compound  symmetry  system  experiment  theory  remark  result
Sc2CrAuC  Cmmm, No. 65  uud state  -  PBEsol  -  atomic volume 15 Å^3/atom
niobium(IV) carbide (NbC)  Immm, No. 71  with the lattice vectors of NbB  unstrained NbC (NaCl type, Fm-3m): band gap = 0 eV (a metal, no gap)  HSE06  -  calculated electronic band gap 0.0 eV
C10H22Cl4Se2Sn  C2/c, No. 15  external pressure of 0.5 GPa  -  r2SCAN+rVV10  doubtful  m_e* 5.55 m_e
titanium nitride bromide (TiNBr)  R-3m, No. 166  (0001) in-plane biaxial strain of +1.5%, no out-of-plane cell relaxation  -  HSE12  -  calculated minimum direct energy gap 2.762 eV